| formula | system | functional | remark | result |
|---|---|---|---|---|
| FeI⁻ + CO⁺ ion-pair channel of gas-phase FeI(CO) under electron impact | - | PBE0-D3(BJ)//ωB97X-D3(BJ) | not checked against measurements | thermochemical threshold energy at 0 K 14.13 eV |
| InAs (F-43m) with Te on 6.25% of the As sites (1.1×10²¹ cm⁻³) | periodic array of neutral dopants, at the undoped r2SCAN+rVV10 lattice, no spin-orbit coupling | TASK on r²SCAN geometries | not checked against measurements; the sampled k-points may miss some valleys | Fermi level above the conduction band edge 1.361 eV |
| aqueous cleavage of the Si-N bond of Si(NHSiH3)2F-NHSiH3 (a cluster model of silicon nitride) by H2O2 (keeping its O-O bond) | explicit solvation by 3 further H2O, 1 mol dm⁻³ etchant, by an associative mechanism | ωB97M-V/C-PCM//B3LYP-D4 | this method missed its lab check | Gibbs energy of the reactant complex relative to the separated reactants (25 °C) 33.2 kJ/mol; Gibbs energy of the first intermediate relative to the separated reactants (adduct, 25 °C) 80.4 kJ/mol; Gibbs energy of the second intermediate relative to the separated reactants (adduct, 25 °C) 32.7 kJ/mol; Gibbs energy of the third intermediate relative to the separated reactants (adduct, 25 °C) 26.7 kJ/mol; Gibbs energy of the third transition state relative to the separated reactants (Si-N breaks, 25 °C) 45.0 kJ/mol; Gibbs energy of the product complex relative to the separated reactants (25 °C) -1.2 kJ/mol |
| β-Si3N4(0001) with 6.0 NH2 and 6.0 NH per nm² | band of the antisymmetric deformation of CH3 bonded to N (mixed with the antisymmetric deformation of CH3 bonded to C; scissor of CH2 bonded to C and N; 6 modes per cell) at the reacting site after the step N-H* + Hf(NEtMe)4 → N-Hf(NEtMe)3* + HNEtMe, 1.5 nm² cell | r²SCAN+rVV10 | not checked against measurements; the product may have lower forms | infrared intensity (per cell, field normal to the surface) 8.6 km/mol |